Calculations on ZnPb₃Se₄ (space group I4̄2m) with r²SCAN (remark: without LO-TO splitting) yield a top optical phonon of 168 cm-1.

With r²SCAN, we obtain for Sn₂Ca₃SrO₈ (space group Pm) a mean distance from Ca to its 7 nearest neighbours of 2.453 Å and a mean distance from Sr to its 7 nearest neighbours of 2.543 Å.

With HSE06, we obtain for BiAgF₄ (space group I4₁/amd) (+0.8% equibiaxial strain in (001)) a volume of 15.6 Å³/atom.

Calculations on 2H-WSe2 (space group P63/mmc) (+1.5% uniaxial strain along [11-20]) with GFN1-xTB (tight binding) yield an energy relative to the unstrained cell of 2.253 meV/atom and a uniaxial stress, positive in tension of 2.486 GPa.

With r²SCAN, we obtain for TiZr₃Se₈ (space group R3̄m) a calculated smallest direct gap of 0.232 eV.

Calculations on CuPd₂Ti (space group I4/mmm) with PET-OMat-S (machine-learned potential) (remark: without LO-TO splitting) yield a top optical phonon of 211 cm-1.

With PET-MAD-S 1.6 (machine-learned potential), we obtain for CdGeP₂ (space group I4̄2d) (keeping the CdGeAs₂ lattice) (remark: without LO-TO splitting) a top optical phonon of 322 cm-1.

With DD-r2SCANH, we obtain for NiPtTi₂Ge₂ (space group R3m) a calculated band gap of 1.11 eV.

With MACE-MPA-0 (machine-learned potential), we obtain for Pb2HfTiO6 (space group R3) (remark: doubtful: it relaxed to a cell whose proportions differ from the given one's by over 8%) an energy of formation of -2.60 eV/atom.

Calculations on Nb6Mn4CoPd (space group I4/mmm) with r²SCAN yield a lowest optical phonon at the zone centre (negative if imaginary) of 71.13 cm⁻¹.

With HSE06, we obtain for ZnCsP (space group P6₃/mmc) a calculated smallest direct gap of 1.417 eV.

With LDA, we obtain for Pb₂AlIn (space group P4/mmm) (remark: without LO-TO splitting) a top optical phonon of 186 cm-1.